DFT results

We ran DD-r²SCAN on O on N's site next to a vacancy of N in β-Si3N4 (P63/m) (in its lowest form at each charge) (remark: the supercell may bias an open shell's anisotropy; not checked against measurements) and found that its lowest principal value of the elastic dipole (positive if it expands the crystal) (charge -1, Fermi level at the valence band top) is -11.2 eV, its middle principal value of the elastic dipole (positive if it expands the crystal) (charge -1, Fermi level at the valence band top) is 1.6 eV and its highest principal value of the elastic dipole (positive if it expands the crystal) (charge -1, Fermi level at the valence band top) is 12.3 eV.
We ran optB88-vdW//rev-vdW-DF2 on acac(ads) + HCOOH(ads) → Hacac(ads) + HCOO(ads) on Cu(111) (Hacac: acetylacetone (enol), acac: acetylacetonate) (remark: not checked against measurements) and found that its reaction energy (each species adsorbed separately) is -0.48 eV.
When Br atom elimination from GaHBr2 upon gas-phase electron capture to leave the GaHBr⁻ anion is calculated with B2GP-PLYP-D3(BJ)//ωB97X-D3(BJ) (remark: not checked against measurements), the thermochemical threshold energy at 0 K is 1.74 eV.
When an In atom (neighbours O at 2.08, 2.09, 2.21, 2.27, 2.27 and 2.41 Å; nearest metal Ga at 3.09 Å; 4.67 Å from the defect) at an O vacancy (charge +1; the missing O was bonded to 1 In and 2 Ga; nearest metals In at 2.1 Å, Ga at 2.3 Å, Ga at 2.4 Å, In at 3.1 Å and Ga at 3.5 Å) in amorphous indium-gallium oxide (1:2 In:Ga) is calculated with LAK on r²SCAN geometries (remark: a learned potential made the glass; this form is never the stable one in HSE06), the net s spin on the atom (in its PAW sphere) is 0.002 electrons, the net p spin on the atom (in its PAW sphere) is 0.000 electrons and the net d spin on the atom (in its PAW sphere) is 0.001 electrons.
When the aqueous cleavage of the Sn-O bond of Sn(OH)3-OGa(OH)2(H2O) (a cluster model of an oxide of In, Ga, Zn or Sn, such as IGZO or ITO) by acid hydrolysis with H3O⁺ (3 further explicit waters, etchant at 1 mol/L, hydrolysis) is calculated with ωB97M-V/SMD//B3LYP-D4 (remark: this method missed its lab check; includes the metal's uptake of water; the metal may hold too few waters; forms with a further bridge, which can be much lower, were left out), the electronic energy of the reactant complex relative to the separated reactants is -152.5 kJ/mol, the electronic energy of the transition state relative to the separated reactants (Sn-O breaks and H transfer) is -103.5 kJ/mol and the electronic energy of the product complex relative to the separated reactants is -136.2 kJ/mol.
When an O atom (neighbours Zn at 1.95 Å (which has 4 O), Zn at 2.00 Å (4 O), Zn at 2.03 Å (4 O), Zn at 2.10 Å (4 O)) in amorphous indium-zinc oxide (1:3 In:Zn) (defect-free, quenched sample 4, 1 eV broadening, energy scale calibrated to ZnO's measured peak) is calculated with r²SCAN with half a core hole (remark: such values missed their lab check; a learned potential made the glass), the onset of the O K-edge absorption (where the cross-section reaches 0.25 Mb) is 531.77 eV, the centroid of the O K-edge absorption (over 528 to 548 eV) is 538.53 eV, the peak energy of the O K-edge absorption (1st of 2 peaks) is 534.6 eV and the peak energy of the O K-edge absorption (2nd of 2 peaks) is 538.0 eV.
We ran rev-vdW-DF2 on NH2 adsorbed on Rh(211) (remark: this method missed its lab check) and found that its formation energy (against NH3(g) and H2(g)) is -0.99 eV.
We ran LAK on r²SCAN geometries on an O atom (bonded to 1 Ga and 3 Zn; 2.74 Å from the defect) at an O vacancy holding one H (charge +1; as H on metal; the missing O was bonded to 1 In, 1 Ga and 1 Zn; nearest metals Ga at 1.7 Å, Zn at 2.1 Å, In at 2.3 Å, Zn at 2.8 Å and Zn at 3.0 Å) in InGaZnO4 in the amorphous phase (remark: such values missed their lab check; a learned potential made the glass) and found that its quadrupole coupling C_Q of ¹⁷O is -2.62 MHz.
When reacted HfCl4 (split into Cl2Hf (on Si) and 2 × Cl (on Si)) on unpassivated silicon (100) in the p(2×2) tilted-dimer structure (coverage 0.85 per nm²) is calculated with r²SCAN on r²SCAN+rVV10 geometries (remark: other products may be lower), the shift of the vacuum level by the adsorbate (relative to the adsorbate-free surface) is 0.26 eV.
When the protonolysis reaction WO2Cl2(g) + HCOOH(g) → WO2(HCOO)Cl(g) + HCl(g) is calculated with ωB97X-D3(BJ), the activation entropy at 298 K and 1 bar (from separated reactants, singlet path) is -160.4 J/(mol K) and the zero-point contribution to the activation enthalpy (from separated reactants, singlet path) is -6.7 kJ/mol.
We ran scalar-relativistic r²SCAN on an isolated He⁰–Ta⁰ atom pair (lowest electronic state found, the interaction energy over the bare nuclei's repulsion) (remark: not checked against measurements) and found that its screening function (0.35 Å apart) is 0.111, its screening function (0.4 Å apart) is 0.0894, its screening function (0.45 Å apart) is 0.0726 and its screening function (0.5 Å apart) is 0.0591.
When the gas-phase reaction ZrCl3(OtBu) → ZrCl2(OtBu) + Cl is calculated with r²SCAN-D4//PBE0-D3(BJ) (remark: not checked against measurements), the bond dissociation enthalpy at 298 K is 490.8 kJ/mol.